At the MEAM (force field) level, LiMg7 (P-6m2) shows an enthalpy of mixing ΔH_mix with respect to pure P63/mmc magnesium and P63/mmc lithium of -10.23 meV per atom.